Calculated properties

compound	symmetry	method	remark	E_form [eV/atom]	expt.
W2CSe2	R-3m	RPA@r²SCAN	-	-0.21	-
ScAlO3	Pm-3m	r2SCAN meta-GGA	-	-3.15	-
FeCo2Ni5	P2/m	HSE06 hybrid DFT	-	-0.16	-
Co2Ge2STe3	R3m	DFT-LDA	doubtful: it includes the strain energy of another functional's geometry	-0.04	-
LiAuH2	R-3m	WC	-	-0.25	-
La2ZnCu	Amm2	SG4	-	-0.15	-
Y2ZnSi2	Immm	vdW-DF3-opt1	-	-0.68	-
Zr2W3Al	R-3m	SevenNet-0 (machine-learned potential)	-	-0.27	-
L21 ZrNi2Ga	-	DFT (PBEsol)	-	-0.57	-
LaAu2ZnSi2	P-3m1	SevenNet-0 (machine-learned potential)	-	-0.51	-
BaScCuS3	Cmcm	r²SCAN+SOC	doubtful: it includes the strain energy of another functional's geometry	-1.92	-
K2PtCl4	P4/mmm	r2SCAN meta-GGA	-	-1.57	formation enthalpy = -254.7 kcal/mol (298 K)
BaNiSnSb	Cmcm	MACE-MPA-0 (machine-learned potential)	-	-0.58	-
PbCd2SeTe2	Cm	MS2	doubtful: it includes the strain energy of another functional's geometry	-0.33	-
YInSbAsO8	I-4m2	AM05	-	-1.68	-
TiCu4ZnAl2	P4/mmm	HSE06 hybrid DFT	-	-0.21	-
ordered HgSn0.5Si0.5As2	I-4	DFT-LDA	doubtful: it includes the strain energy of another functional's geometry	0.00	-
CaBiSe3	C2/m	vdW-DF3-opt2	-	-0.85	-
ordered In0.8Ga0.2P	I-4	PET-OMat-S (machine-learned potential)	-	-0.27	-
Zr4NiPd	P4/mmm	r²SCAN+rVV10	-	-0.37	-
AgCs2GaF6	P-3m1	r2SCAN meta-GGA	-	-2.65	-
ZrPt6Al	P4/mmm	rMS-RPBEl	-	-0.94	-
HfVGe2	Imm2	DFT-LDA	-	-0.18	-
Sn4PbGeSi2	I-4	r2SCAN meta-GGA	-	0.14	-
ZrTiWSi6	P2	PET-OMAD-S (machine-learned potential)	-	-0.56	-
Y3InN	Pm-3m	PET-OMAD-S (machine-learned potential)	-	-1.13	-
WNi4	I4/m	PET-OMat-S (machine-learned potential)	-	-0.11	-
BaPdSn2	R-3m	DFT-LDA	-	-0.75	-
NaInS2	R-3m	r2SCAN meta-GGA	-	-1.11	-
Cs2TaSI5	I4mm	HSE06 hybrid DFT	-	-1.23	-
HfTiSi	P4/nmm	WC	-	-0.77	-
Sr2LaRu3O9	P-3m1	SOGGA	-	-1.92	-